With r²SCAN+D3(BJ), we obtain for O substituting for S in AgCd2TlS4 (I-42m) (1 in 16) an energy of substitution of -0.2 eV. With BLYP, we obtain for Cr substituting for Cu in CuO (P42/mmc) (1 in 16) (remark: doubtful: it includes the strain energy of another functional's geometry) an energy of substitution of -2.3 eV. With r²SCAN+SOC, we obtain for Te substituting for S in Cu2ZnSnS4 (I-4) (1 in 16) (remark: doubtful: it includes the strain energy of another functional's geometry) an energy of substitution of 1.1 eV. With HSE06, we obtain for substitutional Na on the Ti site (Na_{Ti}) in Ni3Sn-type Ti3In (sublattice concentration 1/18) an energy of substitution of 2.1 eV. With r2SCAN, we obtain for substitutional Ir on the Mg site (Ir_{Mg}) (4-fold site) in Mg2SiO4 (magnesium orthosilicate) (No. 36) (sublattice concentration 1/12) (remark: doubtful) an energy of substitution of 7.4 eV. Calculations on substitutional Zn on the Cd site (Zn_{Cd}) in CdHgS2 (No. 122) (sublattice concentration 1/8) with HSE06 (remark: doubtful: it includes the strain energy of another functional's geometry) yield an energy of substitution of -0.3 eV. Calculations on substitutional Cu on the Co site (Cu_{Co}) in CoAl5 (No. 140) (sublattice concentration 1/4) with LDA (remark: doubtful: it includes the strain energy of another functional's geometry) yield an energy of substitution of 1.4 eV. With PET-OMAD-S (machine-learned potential), we obtain for substitutional Zr on the Ti site (Zr_{Ti}) in TiTaCo3Cu (No. 160) (sublattice concentration 1/4) an energy of substitution of 0.0 eV. Calculations on Zr substituting for Sc in Mg2ScTaO6 (R3) (1 in 4) with AM05 (remark: doubtful: it includes the strain energy of another functional's geometry) yield an energy of substitution of 1.9 eV. Calculations on substitutional W on the Mo site (W_{Mo}) (site 1 of 2) in LiAlMo2O8 (lithium aluminum molybdate) (No. 2) (sublattice concentration 1/8) with SCAN+rVV10 (remark: doubtful: it includes the strain energy of another functional's geometry) yield an energy of substitution of -0.4 eV. Calculations on substitutional Zn on the Al site (Zn_{Al}) (next to 2 Ag and 10 Al) in AgAl7 (No. 225) (sublattice concentration 1/28) with PET-MAD-S 1.6 (machine-learned potential) yield an energy of substitution of 0.1 eV. With r2SCAN, we obtain for Pb substituting for Al in Rh3Al (I4/mmm) (1 in 8) an energy of substitution of 2.4 eV. Calculations on substitutional Ga on the Mg site (Ga_{Mg}) (site 1 of 2) in MgCdTe2 (No. 160) (sublattice concentration 1/8) with PBEsol yield an energy of substitution of 1.9 eV. Calculations on substitutional Ag on the Ir site (Ag_{Ir}) in Mg6IrBi2 (No. 157) (sublattice concentration 1/6) with r²SCAN+rVV10 (remark: doubtful) yield an energy of substitution of 0.6 eV. Calculations on a C substitutional (C_{Si}) in Si (silicon) (No. 206) (sublattice concentration 1/64) with PBEsol yield an energy of substitution of 1.2 eV. With PET-OMat-S (machine-learned potential), we obtain for substitutional Sn on the Zr site (Sn_{Zr}) (8-fold site) in Zr3GeO8 (No. 121) (sublattice concentration 1/12) an energy of substitution of 6.2 eV.